- zinc-blende gallium(III) arsenide (F-43m), iridium at an interstitial site (Ir_i), charge +2, spin 1/2, about Cs symmetry, nucleus: Ir with 4 As at 2.42 to 2.46 Å and 1 Ga at 2.43 Å, part of the defect and with the most spin: PBEsol on HSE06 geometries (remark: transition-metal guests' couplings missed their lab check; the orbital term is left out, and may be large; the isotropic part lacks core polarization) axial ¹⁹³Ir hyperfine coupling b (A∥ = a + 2b) 15.1 MHz